## clean (111) surface of rhodium, surface Rh atom (bonded to 9 Rh, and to O of the adsorbate; 0.1 Å above the adsorbate-free surface's top heavy atom) beside reacted WOCl4 (split into Cl2OW (on Rh) and 2 × Cl (on Rh)), coverage 1.01 per nm²
PBEsol ΔSCF on r2SCAN+rVV10 geometries results
remark: its lab check passed, but had no case like this; other products may be lower
Rh 3d5/2 binding energy (referenced to the Fermi level, calibrated to one measured line): 306.90 eV
XPS chemical shift of Rh 3d5/2 from the substrate component: -0.32 eV